Computed values

a tunnelling model on r2SCAN (VASP, relaxed, spin orbit: False) gives the In_Si defect coordinated to 1 Ti and 4 Si at site 2 in plane 2 of Si/a-Ti0.50Si0.50 junction sample 26 a common logarithm of the specific contact resistance ρc in Ω·cm² of -8.71.
a tunnelling model on r2SCAN (VASP, relaxed) predicts that the As-for-Si substitution at plane 4, site 1 (4-fold coordinated by Si) in wide sample 1 of the a-Ti0.50Si0.50-on-Si contact has a common logarithm of the specific contact resistance ρc in Ω·cm² of -9.37.